First-principles data

With r2SCAN+U, we obtain for Cs2UBr2Cl4 (I4/mmm) an effective density of valence states at 300 K of 1.9e+21 per cm³, a distance to the next valence band of its spin of 0.00 eV and a distance to the valence top of the other spin of 1.03 eV.
Calculations on LiFeMo2O8 (P-1, No. 2) with r2SCAN+U yield a Neel temperature of 14 K, a mean field temperature of 30 K, a Curie Weiss temperature of -36 K, a magnon bandwidth of 3.2 meV, a fastest magnon speed of 1.7 km/s and a slowest magnon speed of 0.51 km/s.